Calculated properties

* SrAg4AsSb (space group R3m, #160), Ge_{As} center, 1 in 4: DFT (LDA) density of states within about 0.4 eV of the Fermi energy 0.188 states/eV per atom
* SrAg2 (space group Imma): DFT-PBEsol density of states within about 0.4 eV of the Fermi energy 0.374 states/eV per atom
* NbMoN2 (space group P63/mmc), neutral Nb-on-Mo antisite, 32-atom cell: PW91 density of states within about 0.4 eV of the Fermi energy 0.299 states/eV per atom
* ordered Hf0.75Ti0.25C (space group C2/m, #12), Hf_{Ti}^{0} center, 32-atom cell: DFT-PBEsol density of states within about 0.4 eV of the Fermi energy 0.151 states/eV per atom